DFT results

NaLiO2 (space group P63/mmc) | r2SCAN (remark: without LO-TO splitting) | highest zone-center phonon: 876 cm-1